DFT results

With MACE-MPA-0 (machine-learned potential), we obtain for Cd2Bi [Fmmm, No. 69] (remark: doubtful: it relaxed to a cell whose proportions differ from the given one's by over 8%) an energy relative to the P6/mmm structure of -18.84 meV/atom.